Relaxed structures from a DFT study of interstitial H near the interface of amorphous HfO2 on monolayer WSe2

They can include metastable forms and reference structures, such as a clean host or a free molecule. Learned potentials proposed many of the starting structures, and made any amorphous part.

A periodic cell (H17Hf100O208Se64W32, net moment 1 μB), relaxed in HSE06+D3(BJ):
421
Lattice="13.1978 11.4296 0 -13.1978 11.4296 0 0 0 20.1295" pbc="T T T"
H -1.226 16.581 0.403
Se -1.232 17.737 1.44
Se -4.54 6.424 1.547
Se -2.876 14.94 1.548
Se -6.219 14.962 1.546
Se 6.987 14.967 1.547
Se -4.556 17.862 1.532
Se -2.863 3.535 1.569
Se 0.396 3.539 1.607
Se 3.659 3.515 1.626
Se -1.229 6.398 1.588
Se 2.026 6.409 1.619
Se 5.288 6.401 1.579
Se -9.548 9.308 1.622
Se -6.184 9.288 1.573
Se -2.876 9.27 1.58
Se 0.4 9.258 1.609
Se 3.651 9.295 1.629
Se 7.01 9.289 1.582
Se 10.336 9.277 1.605
Se -11.175 12.11 1.642
Se -7.877 12.136 1.619
Se -4.532 12.108 1.556
Se -1.233 12.107 1.591
Se 2.03 12.096 1.629
Se 5.323 12.137 1.617
Se 8.673 12.119 1.566
Se 11.966 12.122 1.623
Se 0.407 14.942 1.578
Se 3.665 14.942 1.608
Se 5.299 17.835 1.567
Se 2.039 17.852 1.591
Se 0.381 20.699 1.626
W -2.896 5.45 3.208
W 3.666 5.436 3.247
W -6.203 5.456 3.177
W -7.863 8.335 3.199
W -4.542 8.323 3.211
W -1.253 8.299 3.246
W 5.332 8.332 3.209
W 8.662 8.321 3.211
W -6.183 11.185 3.225
W -2.894 11.171 3.236
W 7.016 11.193 3.228
W -7.851 14.046 3.25
W -4.542 14.022 3.192
W -1.253 14.014 3.235
W 5.345 14.05 3.243
W 8.658 14.033 3.201
W -6.2 16.883 3.175
W -2.892 16.87 3.16
W 0.376 16.867 3.202
W 3.664 16.866 3.225
W -1.255 2.598 3.265
W 2.025 2.583 3.287
W 0.38 5.445 3.26
W 2.038 8.312 3.276
W -12.803 11.164 3.302
W -9.514 11.179 3.291
W 0.387 11.155 3.278
W 3.685 11.173 3.287
W 10.296 11.181 3.257
W 2.029 14.004 3.268
W 2.033 19.742 3.263
W -1.253 19.786 3.316
Se -4.561 6.402 4.833
Se 5.355 6.411 4.82
Se -6.158 15.003 4.839
Se 7.03 15.007 4.841
Se -4.543 17.821 4.817
Se 5.342 17.843 4.809
Se 3.682 3.545 4.909
Se -2.924 3.566 4.88
Se 0.375 3.557 4.928
Se -1.278 6.397 4.903
Se 2.023 6.396 4.903
Se -9.488 9.247 4.909
Se 0.38 9.246 4.925
Se -6.201 9.267 4.86
Se -2.908 9.263 4.89
Se 3.711 9.253 4.919
Se 7 9.268 4.859
Se 10.267 9.28 4.927
Se -7.812 12.147 4.91
Se -4.54 12.142 4.876
Se -1.267 12.127 4.91
Se 2.032 12.113 4.939
Se 11.93 12.131 4.931
Se 5.38 12.153 4.907
Se 8.647 12.154 4.888
Se -2.913 14.998 4.852
Se 0.372 14.993 4.891
Se 3.675 14.979 4.894
Se -1.274 17.817 4.857
Se 2.01 17.815 4.87
Se -11.155 12.118 4.956
Se 0.408 20.689 4.958
H -7.37 6.633 7.04
H 5.827 6.673 7.053
H 2.844 5.716 7.156
H 2.827 17.138 7.153
H -4.713 7.021 7.311
O -7.736 14.865 7.26
O 5.439 14.858 7.263
H -4.699 18.467 7.333
H 0.37 11.775 7.537
H 0.378 0.346 7.55
O 3.546 6.095 7.694
O 0.139 10.849 7.7
O 3.536 17.514 7.684
O 0.146 22.278 7.708
O 0.949 2.068 7.772
O -2.239 2.529 7.8
O 0.953 13.524 7.756
O -2.209 13.92 7.824
O -7.059 6.291 7.887
O 6.141 6.321 7.894
O -4.8 7.707 7.981
O 8.412 7.721 8.006
Hf -7.232 13.161 8.095
Hf 5.953 13.151 8.084
O -10.378 9.395 8.192
O 2.826 9.369 8.188
O -9.168 12.397 8.281
O 4.02 12.383 8.266
O 7.957 12.776 8.436
O -0.113 5.017 8.497
O 1.045 7.66 8.545
O -5.226 12.778 8.45
O -0.096 16.477 8.473
Hf -0.515 3.136 8.611
Hf -0.501 14.607 8.603
O 1.054 19.095 8.551
Hf 5.003 4.711 8.719
Hf 4.99 16.131 8.729
O -1.262 8.618 8.898
O 6.025 11.137 8.935
O -7.164 11.151 8.931
O -1.253 20.053 8.92
O -2.521 6.376 9.021
O -2.511 17.811 9.04
O 3.181 3.794 9.127
Hf 2.992 7.514 9.115
Hf 0.646 9.637 9.102
Hf -10.798 13.32 9.089
Hf 2.396 13.318 9.072
Hf 3.013 18.958 9.095
Hf 0.668 21.07 9.106
O 3.165 15.232 9.155
Hf -3.191 8.237 9.297
O -8.175 8.546 9.296
O 5.006 8.516 9.341
Hf -9.114 10.486 9.282
Hf 4.071 10.473 9.276
Hf -3.274 13.44 9.344
Hf 9.911 13.456 9.322
Hf -3.181 19.672 9.33
Hf -6.373 7.471 9.468
Hf 6.836 7.485 9.49
Hf -0.462 6.674 9.551
O -4.42 15.163 9.617
O 8.761 15.168 9.598
Hf -0.449 18.117 9.562
O -3.335 11.204 9.715
O 9.86 11.231 9.688
O -7.37 14.346 9.696
O 5.804 14.318 9.696
O -5.089 9.182 9.833
O -11.084 11.398 9.826
O 2.103 11.395 9.794
O 8.125 9.196 9.865
Hf -5.388 11.214 9.869
Hf 7.8 11.226 9.874
O -1.403 1.338 10.173
O 0.855 2.93 10.223
O 4.071 6.024 10.216
O 0.825 14.32 10.22
O -6.711 16.928 10.184
O 6.498 16.877 10.189
O 4.134 17.539 10.18
O -1.913 3.623 10.327
O -1.48 12.751 10.299
O -1.889 15.064 10.309
Hf -3.283 5.171 10.585
O 1.641 6.236 10.605
O 2.25 9.034 10.614
Hf -3.265 16.604 10.602
O 1.661 17.637 10.608
O 2.266 20.45 10.62
O -4.405 7.02 10.706
O -4.382 18.464 10.74
O -0.153 10.567 10.908
O -0.148 21.993 10.917
Hf 2.379 4.354 10.998
Hf -5.892 14.741 11.029
Hf 7.286 14.752 11.02
Hf 2.335 15.746 11.018
O -4.828 12.866 11.086
O 8.359 12.874 11.069
O 3.174 13.539 11.112
O -10.002 13.568 11.116
O -0.079 8.008 11.186
O -2.712 8.967 11.204
O -0.059 19.433 11.195
O -2.695 20.422 11.234
O -8.887 10.756 11.344
O 4.294 10.756 11.338
Hf -2.05 11.083 11.349
Hf 11.167 11.138 11.275
O -1.636 6.062 11.38
O -1.621 17.493 11.399
O -6.804 7.837 11.557
O 6.39 7.843 11.587
O -6.117 10.484 11.682
O 7.071 10.493 11.693
Hf -0.546 2.647 11.779
Hf -11.523 10.952 11.849
Hf 1.683 10.983 11.82
Hf -0.585 14.032 11.801
Hf 5.228 6.064 11.898
Hf 5.237 17.495 11.889
O -4.364 4.335 12.104
Hf 1.715 7.728 12.12
Hf -4.738 8.731 12.055
Hf 8.461 8.767 12.087
O -4.354 15.776 12.116
Hf 1.743 19.134 12.127
O -6.921 13.323 12.289
O 6.285 13.328 12.305
O 0.89 4.213 12.384
O 3.765 4.683 12.395
Hf -8.824 12.702 12.416
Hf 4.381 12.7 12.411
O 0.852 15.601 12.381
O 3.756 16.126 12.361
O 3.815 7.801 12.461
O -6.862 15.868 12.519
O 6.315 15.855 12.54
O 3.842 19.228 12.467
Hf -7.901 9.359 12.597
Hf 5.277 9.366 12.602
O 0.748 12.645 12.643
O 11.226 12.708 12.619
O 0.737 1.217 12.657
Hf -1.495 7.629 12.653
Hf -1.48 19.074 12.663
O -1.938 12.63 12.768
O -3.825 10.649 12.878
O 9.363 10.647 12.902
Hf -5.568 11.942 13.117
Hf 7.638 11.943 13.138
O 1.353 9.484 13.16
O 1.382 20.87 13.174
O -1.4 3.69 13.328
O -10.266 11.589 13.337
O 2.936 11.591 13.333
O -1.476 15.116 13.299
O -3.447 8.028 13.493
O 0.449 18.415 13.54
O 0.445 7.048 13.572
O -7.599 11.283 13.612
O 5.586 11.283 13.612
O -3.449 19.507 13.551
O -6.026 8.915 13.683
O 7.143 8.94 13.714
O -1.285 9.497 13.671
O -4.647 13.678 13.78
O 8.586 13.663 13.788
O -1.221 20.876 13.754
Hf 7.858 15.636 13.931
Hf -5.351 15.655 13.931
O -9.519 13.89 13.983
O 3.681 13.9 13.964
Hf 0.037 5.021 14.132
O -5.197 6.201 14.107
O -1.751 6.173 14.145
O 5.226 6.3 14.068
Hf -0.036 16.429 14.088
O -5.226 17.652 14.132
O 5.271 17.737 14.055
Hf -2.64 2.374 14.216
O -1.789 17.62 14.151
Hf -2.684 13.807 14.261
Hf 4.276 4.341 14.427
Hf 1.865 12.963 14.444
Hf 4.318 15.775 14.402
Hf -11.339 12.948 14.459
O 2.689 5.579 14.609
O -8.343 8.985 14.621
O 4.797 8.997 14.629
O 2.76 17.015 14.607
O 0.673 3.105 14.849
Hf -2.955 10.017 14.772
Hf 10.295 9.955 14.79
O 0.625 14.503 14.811
O -3.597 4.232 15.141
Hf -6.531 7.531 15.082
Hf 6.61 7.545 15.085
Hf 0.339 9.415 15.053
O -5.517 11.356 15.104
O 7.645 11.443 15.135
O 10.484 11.993 15.128
O -6.964 15.285 15.068
O 6.261 15.29 15.091
O -3.6 15.681 15.148
Hf 0.391 20.773 15.134
Hf -3.433 6.476 15.157
Hf -3.464 17.914 15.188
Hf 3.485 7.282 15.255
O -3.006 12.064 15.31
Hf 3.557 18.713 15.257
O -11.986 11.241 15.448
O 1.222 11.242 15.435
Hf -7.565 10.729 15.559
Hf 5.599 10.761 15.566
O 2.035 8.574 15.772
O 2.21 20.09 15.777
O -3.028 8.342 15.931
O -1.27 10.32 16.012
O -2.983 19.724 16.015
O -1.718 2.596 16.097
O -1.727 14.007 16.113
O -0.071 16.563 16.094
O -0.055 5.17 16.158
O -1.239 21.603 16.17
O -5.223 6.848 16.443
O -7.959 7.098 16.417
O 5.17 7.11 16.414
O 2.282 2.066 16.476
O 4.224 3.968 16.533
O 7.928 6.926 16.457
O 2.259 13.514 16.46
O 4.23 15.387 16.512
O -6.509 9.361 16.601
O 6.612 9.394 16.636
O -7.122 12.564 16.645
O -0.037 19.285 16.645
O 6.035 12.568 16.698
O -0.327 8.012 16.842
O -9.17 11.076 16.814
O 3.987 11.095 16.816
Hf 0.222 3.205 16.909
Hf -4.894 12.197 16.932
O -5.073 14.276 16.872
O 8.101 14.285 16.914
Hf 0.215 14.636 16.881
O 9.548 10.632 16.985
Hf 8.223 12.203 17.011
O -2.987 5.81 17.081
O 2.93 6.588 17.079
Hf -1.821 11.992 17.148
Hf 11.403 11.99 17.054
Hf -7.01 14.793 17.058
Hf 6.176 14.834 17.091
O -3.085 17.253 17.132
O 3.005 18.01 17.083
O -3.583 10.594 17.177
Hf -3.123 3.702 17.252
Hf -3.114 15.151 17.288
Hf -11.259 11.566 17.404
Hf 1.918 11.59 17.402
O 0.065 1.17 17.58
O 0.063 12.613 17.597
Hf 1.65 7.999 17.832
Hf -2.394 8.894 17.794
Hf -0.772 17.619 17.788
Hf 1.746 19.427 17.821
Hf -0.841 6.102 17.906
O 9.941 13.065 17.925
Hf -2.615 20.416 17.886
O -3.243 13.108 18.007
O -6.758 16.564 18.01
Hf 3.202 3.094 18.08
Hf 3.189 14.565 18.064
O -1.298 15.576 18.125
O 6.459 16.57 18.058
O -1.314 4.078 18.166
Hf 4.692 6.454 18.222
Hf 4.765 17.909 18.24
Hf -5.014 6.437 18.324
O 1.375 9.951 18.293
O 1.401 15.212 18.338
Hf -5.087 17.833 18.314
O 1.384 21.36 18.276
O 1.409 3.741 18.374
Hf -8.114 11.921 18.422
Hf 5.029 11.951 18.446
O -5.885 11.481 18.539
O -4.322 8.372 18.608
Hf -6.104 9.432 18.554
Hf 6.943 9.407 18.605
O 7.274 11.453 18.603
O 8.778 8.399 18.679
O -1.448 10.526 18.7
O -7.979 13.997 18.652
O 5.193 14.018 18.673
O 11.534 10.634 18.761
O -10.084 12.543 18.786
O 3.077 12.582 18.782
O -1.849 18.927 18.822
O -4.186 4.578 18.933
O 0.78 6.607 18.881
O -1.948 7.385 18.927
O -6.711 7.493 18.919
O 6.4 7.46 18.932
H -0.502 10.401 18.886
O 0.8 18.051 18.853
O 3.562 8.051 18.952
O -4.238 15.991 18.952
O 3.649 19.506 18.959
O 3.603 4.948 19.147
O 3.627 16.401 19.137
H -0.754 21.927 19.056
H 2.683 5.252 19.247
H -9.045 8.906 19.171
H 4.036 8.884 19.189
O -7.92 10.088 19.174
O 5.168 10.104 19.2
H 2.715 16.729 19.227
H -4.755 15.408 19.515
H 8.483 15.439 19.5

A periodic cell (H17Hf100O208Se64W32, charge -1), relaxed in HSE06+D3(BJ):
421
Lattice="13.1978 11.4296 0 -13.1978 11.4296 0 0 0 20.1295" pbc="T T T"
Se -4.628 6.378 1.544
Se 6.896 14.919 1.538
Se -2.955 3.484 1.564
Se 0.306 3.49 1.612
Se 3.568 3.472 1.648
Se -1.318 6.348 1.59
Se 5.199 6.346 1.626
Se 1.94 6.356 1.638
Se -6.27 9.243 1.574
Se -2.966 9.225 1.58
Se 0.309 9.209 1.613
Se 3.56 9.242 1.645
Se 6.902 9.229 1.604
Se 10.202 9.211 1.586
Se -9.636 9.259 1.61
Se -11.265 12.064 1.635
Se -7.966 12.096 1.624
Se -4.627 12.071 1.562
Se -1.332 12.071 1.593
Se 1.934 12.054 1.624
Se 5.229 12.09 1.619
Se 8.571 12.06 1.563
Se 11.866 12.07 1.608
Se -6.323 14.932 1.585
Se -2.979 14.927 1.555
Se 0.294 14.92 1.575
Se 3.566 14.9 1.6
Se -4.707 17.777 1.591
Se -1.363 17.785 1.556
Se 1.928 17.795 1.588
Se 5.209 17.789 1.559
Se 0.295 20.648 1.593
W -2.989 5.398 3.205
W -7.955 8.286 3.193
W -4.632 8.275 3.212
W -1.347 8.251 3.248
W 5.231 8.284 3.243
W 8.546 8.258 3.234
W -6.277 11.137 3.228
W -2.989 11.125 3.237
W 6.917 11.142 3.234
W 10.203 11.119 3.242
W -4.634 13.978 3.203
W -1.354 13.978 3.237
W 5.251 14.006 3.236
W 8.565 13.979 3.192
W -3.014 16.834 3.204
W 0.275 16.83 3.224
W 3.571 16.823 3.219
W 6.904 16.838 3.169
W -1.354 19.677 3.231
W 1.941 19.694 3.249
W -1.351 2.54 3.258
W 1.927 2.528 3.294
W 0.285 5.394 3.27
W 3.565 5.386 3.282
W 1.941 8.264 3.29
W -9.607 11.124 3.285
W 0.291 11.112 3.276
W 3.588 11.132 3.289
W -7.95 13.99 3.274
W 1.927 13.967 3.258
W -6.319 16.827 3.256
W 0.292 22.534 3.279
Se -4.654 6.351 4.83
Se 6.941 14.958 4.829
Se 5.252 17.794 4.803
Se -3.019 3.51 4.873
Se 0.271 3.498 4.93
Se 3.577 3.481 4.934
Se -1.378 6.347 4.905
Se 1.914 6.349 4.926
Se 5.232 6.371 4.873
Se -9.585 9.194 4.9
Se -6.295 9.214 4.858
Se -3.001 9.216 4.89
Se 0.279 9.207 4.929
Se 3.604 9.22 4.934
Se 6.903 9.229 4.884
Se 10.199 9.206 4.89
Se -11.26 12.049 4.945
Se -7.911 12.081 4.918
Se -4.633 12.089 4.88
Se -1.362 12.084 4.908
Se 1.934 12.077 4.933
Se 5.285 12.114 4.906
Se 8.562 12.098 4.88
Se 11.835 12.066 4.918
Se -6.25 14.919 4.873
Se -3.01 14.941 4.87
Se 0.276 14.944 4.894
Se 3.58 14.935 4.887
Se -4.65 17.778 4.877
Se -1.373 17.774 4.881
Se 1.922 17.774 4.872
Se 0.286 20.616 4.911
H -7.378 6.63 7.028
H 5.82 6.7 7.069
H 2.845 5.718 7.176
H 2.819 17.134 7.154
H -4.713 7.006 7.308
O -7.75 14.88 7.269
O 5.418 14.858 7.261
H -4.696 18.492 7.335
H -12.796 11.772 7.535
H 0.38 11.775 7.543
O 3.55 6.106 7.704
O 0.146 10.85 7.705
O 3.534 17.512 7.675
O 0.166 22.273 7.684
O 0.966 2.068 7.763
O -2.243 2.556 7.777
O 0.965 13.53 7.761
O -2.199 13.929 7.825
O -7.055 6.29 7.87
O 6.149 6.342 7.901
O -4.793 7.696 7.974
O 8.421 7.74 8.015
Hf -7.219 13.183 8.104
Hf 5.952 13.156 8.082
O -10.367 9.412 8.177
O 2.835 9.374 8.197
O -9.153 12.414 8.279
O 4.022 12.384 8.269
O -5.211 12.793 8.449
O 7.957 12.788 8.426
O -0.106 5.013 8.5
O 1.056 7.664 8.547
O -0.086 16.479 8.475
O 1.069 19.098 8.543
Hf -0.508 3.124 8.595
Hf -0.493 14.61 8.607
Hf 5.019 4.73 8.729
Hf 4.991 16.137 8.728
O -1.252 8.617 8.892
O 6.029 11.147 8.943
O -7.152 11.175 8.93
O -1.24 20.063 8.913
O -2.51 6.375 9.015
O -2.499 17.822 9.039
O 3.2 3.806 9.124
Hf 3.001 7.52 9.128
Hf 0.653 9.639 9.11
Hf -10.783 13.335 9.086
Hf 2.406 13.323 9.076
Hf 3.033 18.975 9.077
Hf 0.689 21.075 9.091
O 3.171 15.246 9.173
Hf -3.182 8.235 9.288
O -8.151 8.578 9.259
Hf -9.101 10.502 9.273
Hf 4.077 10.477 9.289
Hf -3.265 13.451 9.347
Hf 9.918 13.475 9.303
Hf -3.168 19.683 9.336
O 5.014 8.523 9.351
Hf -0.45 6.673 9.548
Hf -6.375 7.474 9.453
Hf 6.85 7.503 9.502
O -4.407 15.176 9.623
O 8.769 15.183 9.588
Hf -0.439 18.126 9.555
O -3.324 11.211 9.709
O 9.869 11.263 9.666
O 5.805 14.318 9.693
O -7.345 14.37 9.701
O -5.08 9.186 9.815
O -11.068 11.41 9.819
O 2.108 11.402 9.797
O 8.142 9.215 9.873
Hf -5.374 11.22 9.862
Hf 7.805 11.243 9.877
O -1.348 1.351 10.091
O 4.199 17.607 10.149
O 0.88 2.955 10.208
O 4.084 6.023 10.231
O 0.828 14.317 10.226
O 6.52 16.863 10.177
O -6.692 16.951 10.193
O -1.91 3.622 10.319
O -1.472 12.756 10.298
O -1.881 15.07 10.312
Hf -3.272 5.175 10.585
O 1.66 6.25 10.603
O 2.262 9.043 10.618
Hf -3.251 16.618 10.608
O 1.702 17.631 10.6
O 2.29 20.452 10.602
O -4.391 7.022 10.699
O -4.359 18.482 10.747
O -0.145 10.572 10.911
O -0.125 21.998 10.897
Hf 2.412 4.372 10.995
Hf -5.87 14.753 11.046
Hf 7.29 14.77 11.009
Hf 2.323 15.732 11.034
O -4.809 12.873 11.083
O 8.353 12.889 11.059
O 3.177 13.537 11.116
O -9.985 13.583 11.111
O -0.064 8.012 11.182
O -2.699 8.971 11.192
Hf 11.199 11.169 11.221
O -0.035 19.434 11.181
O -2.676 20.457 11.227
O -8.877 10.765 11.336
O 4.298 10.761 11.348
Hf -2.043 11.089 11.347
O -1.619 6.063 11.373
O -1.6 17.5 11.392
O -6.789 7.845 11.538
O 6.408 7.857 11.594
O -6.102 10.491 11.671
O 7.078 10.506 11.698
Hf -0.513 2.669 11.753
Hf -11.505 10.953 11.845
Hf 1.692 10.995 11.826
Hf -0.586 14.034 11.809
Hf 5.251 6.077 11.916
Hf 5.255 17.506 11.882
Hf -4.723 8.732 12.042
O -4.345 4.326 12.104
Hf 1.731 7.739 12.126
Hf 8.478 8.788 12.101
O -4.338 15.8 12.124
Hf 1.768 19.134 12.115
O -6.908 13.328 12.279
O 6.291 13.35 12.318
O 3.774 16.137 12.338
O 0.92 4.227 12.377
O 3.79 4.69 12.402
Hf -8.811 12.715 12.414
Hf 4.389 12.707 12.418
O 0.852 15.595 12.392
O 3.831 7.806 12.462
O 11.205 12.763 12.515
O -6.839 15.88 12.529
O 6.336 15.871 12.53
O 3.866 19.236 12.456
O 0.739 1.221 12.646
Hf -1.481 7.634 12.649
Hf -7.882 9.367 12.585
Hf 5.291 9.369 12.62
O 0.751 12.648 12.648
Hf -1.455 19.077 12.665
O -1.934 12.637 12.766
O -3.81 10.65 12.866
O 9.361 10.659 12.916
Hf -5.552 11.95 13.107
Hf 7.64 11.956 13.142
O 1.364 9.492 13.161
O 1.416 20.867 13.159
O -1.364 3.703 13.31
O -10.255 11.603 13.329
O 2.942 11.603 13.342
O -1.472 15.122 13.304
O -3.436 8.019 13.475
O 0.471 18.4 13.511
O -3.418 19.523 13.542
O 0.458 7.061 13.573
O -7.587 11.289 13.601
O 5.586 11.292 13.61
O -6.007 8.911 13.667
O 7.154 8.942 13.73
O -1.276 9.495 13.67
O -4.638 13.691 13.764
O 8.614 13.659 13.8
O -1.168 20.858 13.763
Hf 7.864 15.628 13.93
O -9.501 13.898 13.982
O 3.677 13.916 13.959
Hf -5.327 15.675 13.952
O 5.285 17.741 14.045
Hf 0.065 5.032 14.132
O -5.188 6.196 14.097
O -1.731 6.174 14.138
O 5.249 6.317 14.085
Hf -0.03 16.437 14.103
Hf -2.605 2.387 14.174
O -1.771 17.634 14.156
O -5.201 17.668 14.162
Hf -2.677 13.815 14.268
Hf 4.292 4.351 14.435
Hf 4.315 15.788 14.398
Hf -11.327 12.957 14.458
Hf 1.866 12.969 14.457
O 2.704 5.594 14.606
O -8.317 8.987 14.603
O 4.793 9.018 14.637
O 2.765 17.034 14.583
O 0.693 3.119 14.846
Hf -2.951 10.021 14.771
Hf 10.341 9.964 14.768
O 0.626 14.504 14.819
O 10.712 11.986 14.992
O -3.586 4.241 15.127
Hf -3.422 6.475 15.141
Hf -6.516 7.532 15.07
Hf 6.662 7.557 15.145
Hf 0.347 9.41 15.057
O -5.503 11.347 15.082
O 7.619 11.498 15.139
O -6.951 15.314 15.072
O 6.258 15.293 15.081
O -3.582 15.691 15.16
Hf -3.441 17.939 15.229
Hf 3.575 18.731 15.243
Hf 0.422 20.761 15.151
Hf 3.516 7.288 15.267
O -2.999 12.062 15.296
O 1.225 11.24 15.44
O -11.97 11.255 15.438
Hf -7.558 10.733 15.548
Hf 5.588 10.78 15.568
O 2.043 8.564 15.774
O 2.279 20.138 15.768
O -3.025 8.34 15.916
O -1.264 10.315 16.011
O -2.961 19.756 16.013
O -1.707 2.629 16.071
O -1.717 13.991 16.114
O -0.062 16.557 16.105
O -0.031 5.183 16.156
O -1.189 21.581 16.215
O -5.214 6.842 16.432
O -7.941 7.11 16.407
O 5.196 7.118 16.437
O 2.3 2.071 16.47
O 4.237 3.961 16.532
O 7.992 6.947 16.506
O 2.269 13.513 16.463
O 4.222 15.402 16.506
O -6.495 9.368 16.59
O 6.596 9.407 16.631
O -7.114 12.541 16.636
O 0.072 19.22 16.55
O 6.016 12.594 16.708
O -0.327 8.013 16.838
O 9.58 10.722 16.813
O -9.165 11.073 16.802
O 3.982 11.107 16.82
O -5.072 14.24 16.795
Hf 0.239 3.218 16.908
Hf -4.895 12.187 16.916
O 8.089 14.308 16.912
Hf 0.205 14.642 16.901
Hf 11.43 12.021 16.981
Hf 8.203 12.226 17.023
O -2.969 5.82 17.065
O 2.957 6.581 17.083
O -3.574 10.581 17.15
Hf -1.822 11.992 17.141
Hf -6.989 14.812 17.063
Hf 6.162 14.837 17.084
O -2.982 17.262 17.138
O 3.025 18.007 17.056
Hf -3.117 3.712 17.227
Hf -3.105 15.158 17.294
Hf -11.252 11.559 17.393
Hf 1.91 11.592 17.411
O 0.079 1.184 17.562
O 0.064 12.605 17.604
Hf 1.673 7.988 17.835
Hf -2.381 8.89 17.778
Hf -0.782 17.646 17.78
Hf 1.758 19.412 17.803
Hf -0.836 6.108 17.899
O 9.944 13.083 17.864
Hf -2.671 20.515 17.884
O -3.25 13.093 17.995
Hf 3.217 3.086 18.08
Hf 3.184 14.571 18.069
O -1.29 15.568 18.131
O -6.785 16.539 18.054
O 6.461 16.569 18.054
O -1.306 4.083 18.154
Hf 4.727 6.43 18.24
Hf 4.768 17.904 18.225
Hf -5.014 6.439 18.316
O 1.388 9.94 18.293
O 1.398 21.35 18.252
O 1.423 3.737 18.377
Hf -8.109 11.911 18.408
O 1.394 15.183 18.367
Hf -5.013 17.85 18.439
Hf -6.099 9.429 18.544
O -5.877 11.474 18.537
Hf 5.012 11.966 18.456
O -4.317 8.369 18.598
Hf 6.882 9.394 18.61
O 7.265 11.446 18.599
O -7.964 13.979 18.643
O 8.746 8.566 18.655
O -1.455 10.523 18.699
O 5.184 14.034 18.682
O -1.623 19.179 18.714
O 11.421 10.764 18.759
O -10.077 12.536 18.781
O 3.066 12.589 18.792
O 0.835 18.015 18.82
O -4.174 4.587 18.92
O 0.787 6.603 18.877
O -1.938 7.39 18.926
O -6.707 7.49 18.914
H -0.511 10.4 18.895
O -4.34 15.829 18.858
O 6.403 7.456 18.988
O 3.564 8.034 18.965
O 3.663 19.495 18.953
O 3.611 16.413 19.128
H -0.891 22.025 19.099
O 3.611 4.934 19.159
H -9.03 8.896 19.159
H 4.012 8.875 19.216
O -7.917 10.079 19.165
O 5.121 10.135 19.227
H 2.698 16.748 19.206
H 2.691 5.24 19.25
H -4.939 15.219 19.291
H 8.493 15.441 19.477
H -3.572 17.964 19.6
